Calculated properties

Formula, Symmetry, Method, Result
Y3AuGe3, "C2/m, No. 12", DFT-r2SCAN, unscreened intraband plasma energy 2.01 eV; unscreened plasma energy (minimum over polarisation directions) 1.75 eV; energy of the lowest-lying plasmon 14.74 eV; absorptance averaged over the solar spectrum in the opaque limit 49 %; visible light transmittance of a 10 nm film 25 %; energy width ΔE of the hyperbolic window 0.00 eV
Ag2Au3Sn, "Cmmm, No. 65", DFT-r2SCAN, unscreened intraband plasma energy 7.10 eV; unscreened plasma energy (minimum over polarisation directions) 6.40 eV; plasmonic quality factor −ε1/ε2 at 633 nm 1.1; absorptance averaged over the solar spectrum in the opaque limit 22 %; visible light transmittance of a 10 nm film 27 %; energy width ΔE of the hyperbolic window 0.00 eV
Ba2Al3Si, "Pmm2, No. 25", DFT-r2SCAN, unscreened intraband plasma energy 2.48 eV; unscreened plasma energy (minimum over polarisation directions) 2.12 eV; energy of the lowest-lying plasmon 10.70 eV; absorptance averaged over the solar spectrum in the opaque limit 59 %; visible light transmittance of a 10 nm film 35 %; energy width ΔE of the hyperbolic window 0.00 eV
HfZr2Pd5, "Pbam, No. 55", DFT-r2SCAN, unscreened intraband plasma energy 3.09 eV; unscreened plasma energy (minimum over polarisation directions) 2.80 eV; energy of the lowest-lying plasmon 11.49 eV; plasmonic quality factor −ε1/ε2 at 633 nm 0.01; absorptance averaged over the solar spectrum in the opaque limit 45 %; visible light transmittance of a 10 nm film 31 %